First-principles data

Within DFT-r2SCAN, Zr$_{2}$PdZn$_{6}$ (P$\bar{3}$m1, #164) is found to have an electrons per atom (filled shells, Zr 4d) of 3.6, a band centre from the Fermi level (filled shells, Zr 4d) of -1.74 eV, an electrons per atom (filled shells, Pd 4d) of 9.4, a band centre from the Fermi level (filled shells, Pd 4d) of -3.53 eV, an electrons per atom (filled shells, Zn 3d) of 10 and a band centre from the Fermi level (filled shells, Zn 3d) of -7.52 eV.

Within r2SCAN+rVV10, K$_{2}$MgSnBr$_{6}$ (P2$_{1}$/c, #14) is found to have a formation energy of -1.55 eV/atom.

Within DFT-r2SCAN, Y2Fe15Al2 (R-3m) is found to have an electrons per atom (filled shells, Y 4d) of 2.3, a band centre from the Fermi level (filled shells, Y 4d) of -2.12 eV, an electrons per atom (filled shells, Fe 3d) of 6.7, a band centre from the Fermi level (filled shells, Fe 3d) of -2.45 eV, an electrons per atom (filled shells, Al 3p) of 2.6 and a band centre from the Fermi level (filled shells, Al 3p) of -3.77 eV.

Within DFT-r2SCAN, LaAu$_{2}$Al$_{2}$ (I4/mmm, #139) is found to have a states at Fermi level with spin-orbit coupling of 0.45 per eV per atom.

Sr2In17 (R-3m) was studied in DFT-r2SCAN, where its unscreened plasma energy of free electrons equals 4.42 eV, its lowest plasmon equals 11.08 eV, its plasmonic quality −ε1/ε2 at 633 nm equals 1.3, its sunlight absorbed by an opaque piece equals 18 %, its daylight through a 10 nm film equals 18 % and its width of hyperbolic range equals 0.00 eV.

Within DFT-HSE06, Rb$_{2}$NiBr$_{5}$ (I4mm, #107) is found to have a calculated band gap of 0.73 eV.

The Mössbauer signal from 119Sn nuclei in CsScSnI$_{6}$ (P312, #149) was studied in r2SCAN+rVV10, where its isomer shift against CaSnO3 or SnO2 (Sn) equals 4.00 mm/s, its quadrupole splitting (Sn) equals 0.00 mm/s, its field gradient Vzz (Sn) equals 0.039 ×10²¹ V/m² and its field gradient's asymmetry (Sn) equals 0.00.

Within DFT-r2SCAN, Ta$_{2}$Pt$_{9}$Ag (P4/mmm, #123) is found to have a states at the Fermi level per eV per atom of its element (Ta 5d) of 0.24, a states at the Fermi level per eV per atom of its element (Pt 5d) of 0.41 and a states at the Fermi level per eV per atom of its element (Ag 4d) of 0.20.